Computed values

Formula & System & Method & Vertical distance from the sheet midplane [angstrom] & net atomic charge of Sc from Bader analysis [e] & Sc magnetic moment (Hirshfeld) [Bohr magnetons] & Total magnetization [Bohr magnetons] & d$_{min}$(Sc–Te) [angstrom] & Energy required to deform the sheet [eV] \\
\hline
Sc adatom on free-standing 1H-MoTe$_2$ monolayer with a Mo monovacancy & at the top of the penetration barrier & r2SCAN+rVV10 & 2.35 & 1.56 & 0.01 & 1 & 2.64 & 1.43 \\